Computed values

## surface reaction SiBr3Cl_ads → SiBr2Cl_ads + Br_ads on tetragonal MoSi2(110) terminated by both Mo and Si atoms
r2SCAN+rVV10//rev-vdW-DF2 results
remark: not checked against measurements
reaction energy E_rxn, non-interacting separate adsorbates: -0.59 eV

## surface decomposition of CH2C* to CHC* + H* on the Al termination of NiAl(100)
r2SCAN+rVV10//rev-vdW-DF2 results
remark: not checked against measurements
reaction energy E_rxn, non-interacting separate adsorbates: 0.01 eV

## N(CH3)2(ads) → CH3NCH2(ads) + H(ads) on Mo3Si(110) (Si termination, C precoverage 8.9 nm⁻²), 1.35 nm² of surface per periodic cell
r2SCAN+rVV10//rev-vdW-DF2 results
remark: not checked against measurements; the surface itself rearranges; may include a further rebuilding of the surface
reaction energy E_rxn, non-interacting separate adsorbates: 0.56 eV

## glassy TeO2, reaction Te-O + NH3 → Te-NH2 + H-O of one molecule with one Te-O bond, for one representative 1.99 Å Te–O bond, attacked Te coordinated by 4 O, leaving O by 2 Te, Te–O–Te angle 123°
rev-vdW-DF2 on r2SCAN+rVV10 geometries results
remark: the same calculation in r2SCAN+rVV10 missed its lab check on reaction energies; a learned potential made the glass; other bonds change too; the attacked bond doesn't fully break
energy of the product minus that of the free molecule plus the empty glass: 0.61 eV

## CCHCHCHCCHCHC* dissociation to CCHCHCCCHCHC* + H* at the (111) surface of platinum
optB88-vdW//rev-vdW-DF2 results
remark: not checked against measurements
reaction energy E_rxn, non-interacting separate adsorbates: -0.03 eV

## the reaction Rh(acac)(cod)* + O* → Rh(cod)* + CH3C(O)2CHC(CH3)O* on Rh(211), acac: acetylacetonate, cod: 1,5-cyclooctadiene
optB88-vdW//rev-vdW-DF2 results
remark: this method puts whole depositions too far uphill
reaction energy E_rxn, non-interacting separate adsorbates: 0.10 eV

## reaction cyclo[CH2CH2CH2CH2CH2CH2CH2CH2]* → cyclo[CH2CH2CH2CH2CH2CH2CH2CH]* + H* on Al/Cu-terminated θ-CuAl2(101)
r2SCAN+rVV10//rev-vdW-DF2 results
remark: not checked against measurements
reaction energy E_rxn, non-interacting separate adsorbates: -0.06 eV

## splitting of Ni(CH3)Cl* into co-products NiCl* and CH3* on the (111) face of nickel
optB88-vdW//rev-vdW-DF2 results
remark: this method puts whole depositions too far uphill
reaction energy E_rxn, non-interacting separate adsorbates: 0.18 eV